NbPt2Sn2 (P3m1); r2SCAN; ΔE_f: -0.41 eV atom⁻¹